DFT results

rev-vdW-DF2 gives Al2B2N3As (Pmm2) a lowest zone-center optical phonon frequency (negative if imaginary) of -271.6 cm^-1.

PET-OMat-S (machine-learned potential) gives InGa3Al2N6 (Cm) a lowest zone-center optical phonon frequency (negative if imaginary) of 96.32 cm^-1.